- orthorhombic Gd5Bi3 (Pnma, #62): r²SCAN+rVV10 density of electronic states at εF 0.32 per eV per atom